Computed values

With r2SCAN+rVV10, we obtain for orthorhombic RbV₂Se₄ (#58) a computed band gap of 0.33 eV.
Calculations on tetragonal CaPtAs (#109) with r²SCAN yield a computed band gap of 0.00 eV.
With HSE, we obtain for ThTeCl2 (Pnma) a computed band gap of 2.33 eV.
With HSE, we obtain for Ba4(Se2)(HF2)2F4 (P-1) a computed band gap of 3.05 eV.